* cubic perovskite strontium stannate: DFT-LDA calculated Eg 1.29 eV [observed: SrSnO3 (perovskite, Pnma): optical gap = 4.06 eV]
* InGa2BN4 (space group Cm), at 5 GPa: DFT (PBEsol) average volume per atom 10.5 Å^3/atom